DFT results

low-density non-crystalline InGaZnO<sub>4</sub> (mass density 4.75 g/cm³), O atom (bonded to 1 In, 1 Ga and 2 Zn; 2.67 Å from the defect) at an O vacancy (charge +2; the missing O was bonded to 2 In, 1 Ga and 1 Zn; nearest metals Ga at 2.1 Å, In at 2.2 Å, In at 2.7 Å, Zn at 2.9 Å and Ga at 3.1 Å) by r2SCAN (remark: such values missed their lab check; a learned potential made the glass; includes a lasting rearrangement of the glass) -> ¹⁷O quadrupolar coupling constant C_Q 1.95 MHz, electric field gradient asymmetry parameter 0.47
amorphous indium gallium zinc oxide with an atomic ratio of In:Ga:Zn = 1:1:2, O atom (bonded to 1 In, 2 Ga and 1 Zn; 3.98 Å from the defect) at interstitial H (charge +1; as a hydroxyl; nearest metals Zn at 2.6 Å, In at 2.6 Å, In at 2.8 Å, Zn at 2.8 Å and Ga at 3.0 Å) by r2SCAN (remark: such values missed their lab check; a learned potential made the glass) -> ¹⁷O quadrupolar coupling constant C_Q -3.78 MHz, electric field gradient asymmetry parameter 0.77
amorphous In-Zn oxide (In:Zn = 1:1), O atom (bonded to 3 In and 1 Zn at 1.90 to 2.32 Å), defect-free, quenched sample 2 by HSE06 on r2SCAN geometries (remark: such values missed their lab check; a learned potential made the glass) -> ¹⁷O quadrupolar coupling constant C_Q 1.55 MHz
amorphous indium-gallium oxide (1:1 In:Ga), O atom (bonded to 1 In and 2 Ga; to 1 In and 3 Ga without the defect; 2.71 Å from the defect) at an O vacancy holding one H (charge +1; as H on metal; the missing O was bonded to 1 In and 2 Ga; nearest metals Ga at 1.7 Å, In at 2.2 Å, Ga at 2.8 Å, In at 3.4 Å and Ga at 3.6 Å) by HSE06 on r2SCAN geometries (remark: such values missed their lab check; a learned potential made the glass; includes a lasting rearrangement of the glass) -> ¹⁷O quadrupolar coupling constant C_Q 5.53 MHz
In<sub>2</sub>O<sub>3</sub> in the amorphous state, O atom (bonded to 3 In at 2.02 to 2.09 Å), defect-free, quenched sample 3 by HSE06 on r2SCAN geometries (remark: such values missed their lab check; a learned potential made the glass) -> ¹⁷O quadrupolar coupling constant C_Q 5.47 MHz
amorphous indium gallium zinc oxide with an atomic ratio of In:Ga:Zn = 2:1:1, O atom (bonded to 2 In, 1 Ga and 1 Zn at 1.88 to 2.39 Å), defect-free, quenched sample 6 by HSE06 on r2SCAN geometries (remark: such values missed their lab check; a learned potential made the glass) -> ¹⁷O quadrupolar coupling constant C_Q -3.05 MHz
amorphous In-Ga-Zn oxide (In:Ga:Zn = 2:1:2), O atom (bonded to 2 In and 2 Zn; to 2 In and 1 Zn without the defect; 3.61 Å from the defect) at interstitial H (charge -1; as H on metal; nearest metals Zn at 1.8 Å, In at 1.9 Å, Zn at 2.4 Å, In at 3.3 Å and Zn at 3.4 Å) by r2SCAN (remark: such values missed their lab check; a learned potential made the glass; usually not the lowest form at this charge; the sign means little, as η is near 1) -> ¹⁷O quadrupolar coupling constant C_Q 2.36 MHz, electric field gradient asymmetry parameter 0.99
amorphous indium gallium zinc oxide with an atomic ratio of In:Ga:Zn = 2:1:3, O atom (bonded to 2 In, 1 Ga and 1 Zn; to 1 In, 1 Ga and 2 Zn without the defect; 2.72 Å from the defect) at an O vacancy holding one H (charge -1; as H on metal; the missing O was bonded to 2 In and 2 Zn; nearest metals Zn at 1.9 Å, In at 1.9 Å, Zn at 2.3 Å, In at 2.6 Å and Zn at 3.7 Å) by HSE06 on r2SCAN geometries (remark: such values missed their lab check; a learned potential made the glass; it may ionize in a larger cell; metals trap two of the electrons, and in HSE06 such forms are almost never as stable as charge +1) -> ¹⁷O quadrupolar coupling constant C_Q 3.85 MHz
amorphous In-Ga oxide (In:Ga = 3:1), O atom (bonded to 4 In; 2.58 Å from the defect) at an O vacancy holding one H (charge -1; as H on metal; the missing O was bonded to 2 In and 1 Ga; nearest metals In at 2.0 Å, In at 2.0 Å, In at 3.4 Å, In at 3.4 Å and In at 3.5 Å) by r2SCAN (remark: such values missed their lab check; a learned potential made the glass; metals trap two of the electrons, and in HSE06 such forms are almost never as stable as charge +1) -> ¹⁷O quadrupolar coupling constant C_Q -1.92 MHz, electric field gradient asymmetry parameter 0.54
amorphous gallium-zinc oxide (1:2 Ga:Zn), O atom (bonded to 4 Zn; 3.28 Å from the defect) at an O vacancy (charge 0; the missing O was bonded to 4 Zn; nearest metals Zn at 1.5 Å, Zn at 1.5 Å, Zn at 1.8 Å, Ga at 2.9 Å and Zn at 3.0 Å) by LAK on r2SCAN geometries (remark: such values missed their lab check; a learned potential made the glass) -> ¹⁷O quadrupolar coupling constant C_Q 1.63 MHz
amorphous indium-zinc oxide (1:2 In:Zn), O atom (bonded to 1 In and 3 Zn; 3.55 Å from the defect) at an O vacancy (charge 0; the missing O was bonded to 1 In and 3 Zn; nearest metals In at 1.9 Å, Zn at 2.0 Å, Zn at 2.5 Å, Zn at 2.6 Å and Zn at 3.3 Å) by r2SCAN (remark: such values missed their lab check; a learned potential made the glass; the structure isn't a minimum in HSE06; includes a lasting rearrangement of the glass) -> ¹⁷O quadrupolar coupling constant C_Q -1.72 MHz, electric field gradient asymmetry parameter 0.87
amorphous indium-zinc oxide (1:3 In:Zn), O atom (bonded to 4 Zn; 3.34 Å from the defect) at an O vacancy (charge 0; the missing O was bonded to 2 In and 2 Zn; nearest metals Zn at 1.6 Å, Zn at 1.8 Å, In at 1.9 Å, In at 2.8 Å and Zn at 2.9 Å) by LAK on r2SCAN geometries (remark: such values missed their lab check; a learned potential made the glass; the sign means little, as η is near 1) -> ¹⁷O quadrupolar coupling constant C_Q 2.40 MHz